Task: estimate the PBEsol result for the (21-30) surface of Mo2ZnN (P63/mmc).
Answer: E_surf 2.15 J/m^2

Q: What does r2SCAN give for the (110) Cd7 Mg8 P32 Pt1 Sn16 surface (P4̄, No. 81)?
A: The E_surf is 0.74 J/m^2.

Task: estimate the r2SCAN result for the (332) surface of La2C3 (I-43d).
Answer: E_surf 0.98 J/m^2

Task: estimate the r2SCAN result for the (001) Ir1 S2 surface (P1̄, No. 2).
Answer: E_surf 0.05 J/m^2

Q: What does r2SCAN give for the (111) Ba16 O40 Os1 Ti1 W6 surface (P1, No. 1)?
A: The E_surf is 0.56 J/m^2.

Task: estimate the r2SCAN result for the (01-12) surface of BaAg3ZnTa3O12 (R-3).
Answer: E_surf 0.85 J/m^2

Q: What does r2SCAN+rVV10 give for the (130) surface of Ga3AlN4 (Cmc21)?
A: The E_surf is 2.31 J/m^2.

Task: estimate the r2SCAN result for the (101̄0) B6 Hf2 Y1 surface (P6/mmm, No. 191).
Answer: E_surf 3.00 J/m^2